Calculated properties

At the HSE06 ΔSCF on r²SCAN+rVV10 geometries level, a surface N atom (bonded to H and 3 Ga; level with the adsorbate-free surface's top heavy atom) beside reacted HBr (split into Br (on Ga) and H (on N)) on clean GaN(10-10) slab (θ = 1.01 nm⁻²) (remark: its lab check passed, but had no case like this; other products may be lower) shows a N 1s core ionization energy (relative to the vacuum level of the surface with no adsorbate, calibrated using one experimental peak) of 402.66 eV and a N 1s binding energy shift relative to the substrate peak of 0.87 eV.
According to rev-vdW-DF2, atomic O adsorbed on clean Ir(111) (θ = 0.98 nm⁻²) (remark: the same calculation in r2SCAN+rVV10 missed its lab check) has an adsorption energy (negative if bound) of -4.98 eV and an adsorption energy per half O₂ molecule consumed, free O₂ as reference of -1.89 eV.
At the DFT-r2SCAN level, a Zn atom (neighbours O at 1.88, 1.95 and 1.97 Å; nearest metal Ga at 2.98 Å; 1.95 Å from the defect) at an O vacancy (charge +1; the missing O was bonded to 2 In and 1 Zn; nearest metals Zn at 1.9 Å, In at 2.2 Å, In at 2.5 Å, Zn at 2.8 Å and Zn at 3.1 Å) in amorphous InGaZnO4 (cooled at 270 K/ps) (remark: a learned potential made the glass; this form is never the stable one in HSE06) shows a site-projected s spin magnetisation (PAW sphere) of 0.027 electrons, a p-orbital spin population in the atom's PAW sphere of 0.031 electrons and a l = 2 spin population in the atom's PAW augmentation sphere of 0.007 electrons.
According to HSE06 on r²SCAN geometries, SiO2 [P3121] (α-quartz structure, in tension along [10-1-1], other stresses relaxed) (remark: the indices depend on the axes' setting, which may be turned 180° about c from the usual one; on a coarse k-mesh that may miss the band edges) has a band gap at the r2SCAN maximum stress of 7.46 eV.
At the ωB97M-V//ωB97X-D3(BJ) level, the gas-phase dissociation GaMe2(hfac)⁻ → GaMe2⁻ + hfac (hfac: hexafluoroacetylacetonato) (remark: not checked against measurements) shows a dissociation energy at 0 K of 5.84 eV.
At the DFT-r2SCAN level, t-phase ZrO₂ (P42/nmc) with 12.5% Y (cation-site basis) and 3.12% compensating O vacancies (O-site basis) (coherent with the (111) plane of the polar phase at +2% biaxial strain, in its own most stable orientation, one SQS supercell (Zr₂₈Y₄O₆₂)) (remark: the same calculation in r2SCAN+rVV10 missed its lab check; the tetragonal cell is distorted, and is tetragonal only on average; linear only in small fields) shows an average clamped static dielectric constant of 42.1, a clamped static out-of-plane κ for a fourfold axis about 55° to the film normal of 30.0, an ε_min^S (static, smallest principal value) of 27.8, an intermediate principal value of the clamped static dielectric tensor of 38.2 and a maximum principal value of the clamped static dielectric tensor (constant strain) of 60.2.
According to PBE0-D3(BJ)//ωB97X-D3(BJ), the gas-phase dissociative ionization e⁻ + Co(NH2)(chd) → Co(NH2) + chd⁺ + 2 e⁻ (chd: 1,3-cyclohexadiene) (remark: not checked against measurements; a ground state's spin is unsure) has a thermodynamic threshold (T = 0 K) of 9.72 eV.
According to LC-ωPBE-D3(BJ)/SMD//B3LYP-D4, the aqueous oxidation of the Si-H bond of Si(SiH3)(NH2)(OH)-H (a cluster model of silicon with nitrogen) by H2O2 (3 further explicit waters, etchant at 1 mol/L, multistep oxidation) (remark: this method missed its lab check; the change with temperature is unreliable; probably overstates the barrier, as another protonated group would leave first) has a log₁₀(k_TST/s⁻¹) per bond (80 °C, [etchant] = 1 M) of -3.1.
According to HSE06-D3//r²SCAN+rVV10, MeOH adsorbed on hydroxylated bixbyite In2O3(111), with 3.4 bridging OH per nm² (intact molecule, surface coverage 0.56 nm^-2) (remark: not checked against measurements) has an adsorption energy (negative if bound) of -1.15 eV.
According to r²SCAN+rVV10, the reaction Al-O + HBr → Al-Br + H-O of one molecule with one Al-O bond in a-Al₂O₃ (at one 1.72 Å bond selected for low product energy, attacked Al coordinated by 4 O, leaving O by 3 Al, Al–O–Al angles of 127° and 148° to the breaking bond) (remark: this method missed its lab check on reaction energies; a learned potential made the glass; other bonds change too; the search is unsure in glasses with a metal; the molecule falls apart with no barrier; the attacked bond doesn't fully break) has a ΔG_rxn (25 °C, each gas at 1 bar) of 0.35 eV, a ΔG_rxn (400 °C, each gas at 1 bar) of 0.96 eV and a ΔG_rxn (900 °C, each gas at 1 bar) of 1.74 eV.
According to CCSD(T)//ωB97X-D3(BJ), gaseous OsI3 (name: osmium triiodide) (remark: not checked against measurements; probably a little low, as the bonds to iodine come out too short) has a vertical electron affinity of 2.72 eV and a vertical electron detachment energy of the anion of 3.56 eV.
At the HSE06-D3(BJ) on r²SCAN+rVV10 geometries level, a bilayer of α-In2Se3 (fourfold side up) on α-In2Se3 (fourfold side down) midway between AbBcA BcAaB and AbBcA CaBbC stacking (stacking sequence read from the bottom up, capital letters denote anions) (remark: not checked against measurements; sensitive to the layer spacing, which this method didn't relax) shows an energy relative to AbBcA BcAaB stacking of 41.25 meV per unit cell.
According to r²SCAN-D4//ωB97X-D3(BJ), Cl⁺ fragment ion production via e⁻ + GaHCl₂ → GaHCl + Cl⁺ + 2e⁻ in the gas phase (remark: not checked against measurements) has a thermodynamic threshold (T = 0 K) of 17.31 eV.
According to rev-vdW-DF2, the reaction HfCl* → Hf* + Cl* on Si-terminated HfSi(210) (axes b < c < a) (remark: this method puts whole depositions too far uphill) has a reaction energy with each species adsorbed separately of 0.97 eV.
At the r²SCAN+rVV10 level, C:ZrO₂ in the antipolar Pbca phase, 6.25 cation% C (unstressed, disorder represented by a single Zr₃₀C₂O₆₄ quasirandom cell) shows a mean Bader net atomic charge on carbon of 2.36 e, a mean Bader net atomic charge on zirconium of 2.69 e and a mean Bader net atomic charge on oxygen of -1.33 e.
According to DFT-PBEsol, hydrogen atoms inserted at random interstitial positions in CoSi₂ [#225] (c = 5.8/100 per lattice site) has a crystallographic density D_x of 5.05 g/cm3 and a volume change relative to the perfect crystal with the same number of lattice sites (uncertainty at least 0.5 percentage points) of 1.0 %.